First-principles data

Crystal	System	Functional	Remark	Single-atom adsorption strength relative to the gas-phase atom (higher = more strongly bound) [eV]
isolated Co adatom on single-layer MoSe2	unreacted with the surface	rev-vdW-DF2	the same calculation in r2SCAN+rVV10 missed its lab check	2.33
a single Pt adatom on a free monolayer of MoS2, with one top S in 16 missing	unreacted with the surface	PBEsol	the same calculation in r2SCAN+rVV10 missed its lab check; the program warned about an electronic state	6.13
single Cu adatom on bare bixbyite In2O3(111)	unreacted with the surface	r2SCAN+rVV10	this method missed its lab check	2.86
single Co adatom on Ru(0001), with a quarter layer of O in hcp hollows (2×2)	unreacted with the surface	r2SCAN+rVV10	this method missed its lab check; the slab's magnetism may be an artefact	3.43
Ni monomer on Ta(110)	unreacted with the surface	RPBE	the same calculation in r2SCAN+rVV10 missed its lab check	4.54
isolated W adatom on single-layer WSe2	unreacted with the surface	r2SCAN+rVV10	this method missed its lab check; rests on an intact structure that is metastable against reacting with the surface	1.18
isolated aluminum adatom on TiN(111) with NH groups filling all nitrogen sites of the next growth layer	unreacted with the surface	PBEsol	the same calculation in r2SCAN+rVV10 missed its lab check; an idealized termination	3.77
single Ru adatom on bare wurtzite ZnO(10-10)	unreacted with the surface	r2SCAN+rVV10	this method missed its lab check; rests on an intact structure that is metastable against reacting with the surface	2.35
a single Au adatom on α-cristobalite SiO2(101) with 4.9 F per nm²	unreacted with the surface	PBEsol	the same calculation in r2SCAN+rVV10 missed its lab check	0.11
a single Co adatom on monolayer 1T-SnS2	including any reaction with the surface	PBEsol	the same calculation in r2SCAN+rVV10 missed its lab check; it reacts with the surface, and a lower structure may well be missing	5.10
single Rh adatom on β-Si3N4(0001) with 6.0 Si-H and 6.0 NH per nm²	including any reaction with the surface	HSE06+D3(BJ)//r2SCAN+rVV10	the same calculation in r2SCAN+rVV10 missed its lab check; it reacts with the surface, and a lower structure may well be missing	2.84
Pd/W2N(001) (single adatom, clean surface, tetragonal β-Mo2N structure type)	unreacted with the surface	RPBE	the same calculation in r2SCAN+rVV10 missed its lab check; the surface is metastable, as it has a lower form	3.70